DFT results

formula, system, method, remark, net Bader charge of the neon atom [e], maximum atomic displacement of the glass [angstrom], glass-network distortion energy ΔE_dist [eV]
Ga2O3 in non-crystalline form, "one Ne atom, at one cell's bottleneck, in a ring of 5 Ga and 5 O atoms, centred 1.47 Å from the nearest atom of the undisturbed glass, closest contact Ne to O 2.34 Å, at the transition state", r2SCAN+rVV10, a learned potential made the glass; bonds of the glass change, -0.06, 1.30, 1.16